Q: What does PBEsol+SOC give for BaCaGa in I4mm?
A: The density of states within about 0.2 eV of the Fermi level is 0.771 states/eV per atom and the mean Fermi velocity is 3.939 10⁵ m/s.

Task: estimate the SevenNet-0 (machine-learned potential) result for rhombohedral Zr₃CN in No. 155.
Answer: bulk modulus 182 GPa

Task: estimate the SCAN result for triclinic ordered BeSi₀.₅Ge₀.₅P₁.₅Sb₀.₅ in No. 1.
Answer: hole mass (harmonic mean over directions) 0.233 m_e

Task: estimate the r2SCAN result for triclinic ordered Ba₂.₅Ca₁.₅Cd in No. 1.
Answer: volume 46.8 Å³ per atom